With GGA-PBEsol, we obtain for Ba2Zn2O2SeTe in P3m1 a Debye temperature from elastic constants of 238.3 K.
With GGA-PBEsol, we obtain for Rb2ZnSnTe4 in I-42m a Debye temperature from elastic constants of 141.4 K.
Calculations on Ca2CdSe3 in No. 71 with DFT-LDA yield a Debye temperature from elastic constants of 204.4 K.
Calculations on Ba2SrS3 in P-3m1 with DFT-LDA yield a Debye temperature from elastic constants of 281.4 K.
Calculations on Br4HfI2Rb2 in No. 12 with r2SCAN meta-GGA yield a Debye temperature from elastic constants of 87.06 K.
With B3LYP, we obtain for AlCsSe3 in No. 9 a Debye temperature from elastic constants of 109.7 K.
With HSE06 hybrid DFT, we obtain for GaN5Sc4 in No. 166 a Debye temperature from elastic constants of 797.3 K.
With GGA-PBEsol, we obtain for YSc3Al2N6 in P2/m a Debye temperature from elastic constants of 843.3 K.